According to r²SCAN, LaFeCo₂ [No. 12] has a D(E) averaged from about 0.4 eV below to about 0.4 eV above EF of 0.869 states/eV per atom, a spin polarization near the Fermi level of -46.99 %, a maximum zone-centre phonon frequency ω_max of the modelled cell of 295.5 cm^-1 and a largest on-site spin moment of 2.666 μB.